Computed values

Calculations on Si with RPBE yield a longitudinal sound speed c_l of 8.65 km/s, a transverse sound velocity v_t of 5.27 km/s and a θ_Debye of 627 K. Experiment gives Si (Fd-3m) a longitudinal speed of sound of 9.05 km/s, a transverse speed of sound of 5.84 km/s (approximate, anisotropic) and a Debye temperature of 630 K.